{"compound": "Al(C2H5)2(EtCp) adsorbed on Al/Co-terminated CoAl(110)", "method": "rev-vdW-DF2", "d_min(Al–Co), adsorbate Al to surface Co [Å]": 2.41, "nearest-neighbour distance from adsorbate Al to surface Al [Å]": 2.56, "d_min(C–Co), adsorbate C to surface Co [Å]": 2.06, "d_min(C–Al), adsorbate C to surface Al [Å]": 2.24, "longest intra-adsorbate Al-C bond length [Å]": 2.25, "longest C–C bond in the adsorbed species [Å]": 1.54}